Computed values

## Sc₄Pd₄SnPb (P4/m)
MS0 results
formation energy: -0.94 eV/atom

## Zr₂Ti₃Al₃ (F222)
MACE-MPA-0 (machine-learned potential) results
formation energy: -0.30 eV/atom

## CaBiO3 (R3)
SCAN+rVV10 results
formation energy: -2.03 eV/atom

## SbNbSe₄ (C2/m)
r²SCAN+D3(BJ) results
formation energy: -0.58 eV/atom

## CdHg₄SSe₄ (I4̄m2)
LDA results
remark: doubtful: it includes the strain energy of another functional's geometry
formation energy: -0.27 eV/atom

## Ta₃Nb₂W₅ (P2/m)
PBEsol results
formation energy: -0.07 eV/atom

## SbAs₃Ag₄Se₈ (R3̄m)
PET-OMat-S (machine-learned potential) results
formation energy: -0.09 eV/atom

## TiTe4 (P4/mcc)
mBEEF results
remark: doubtful: it includes the strain energy of another functional's geometry
formation energy: -0.46 eV/atom

## Hf₃Ir₂PdZnIn₂ (Amm2)
WC results
remark: doubtful: it includes the strain energy of another functional's geometry
formation energy: -0.67 eV/atom

## GaB4As3PSb (P1)
PBEsol results
formation energy: 0.01 eV/atom

## CaGeO₃ wollastonite (P1̄)
BEEF-vdW results
remark: doubtful: it includes the strain energy of another functional's geometry
formation energy: -2.39 eV/atom
observed: formation enthalpy = -1285.3 kJ/mol (triclinic, 298 K)

## Al₅GaP₄As₂ (Cm)
LDA results
remark: doubtful: it includes the strain energy of another functional's geometry
formation energy: -0.52 eV/atom